formula, symmetry, system, method, remark, ¹⁷O hyperfine coupling (Axx + Ayy + Azz)/3 [MHz], electron–nuclear dipolar coupling constant T for ¹⁷O (A∥ = A_iso + 2T) [MHz], oxygen-17 quadrupole coupling constant (QCC) [MHz], EFG asymmetry parameter η, Voronoi spin population of the atom [electrons], atomic s spin population ρs (PAW sphere) [electrons]
hafnia (HfO2), Pca21, "complex of a Sr dopant on a Hf site and an O monovacancy, charge +1, spin 1/2, on the O site with 3 Hf at a mean 2.10 Å, about C1 symmetry, nucleus: O with 3 Hf at 2.07 to 2.81 Å, 1 O at 2.19 Å and 1 Sr at 2.67 Å, with the most spin", DFT-HSE06, this charge is never the stable one; the electron may be partly the host's own, -52.6, -81.9, -8.84, 0.30, 0.516, 0.010